First-principles data

With PBEsol, we obtain for Pt2Si (space group I4/mmm) (-1% biaxial strain in the (001) plane) a strain perpendicular to the (001) plane of 1.198 %.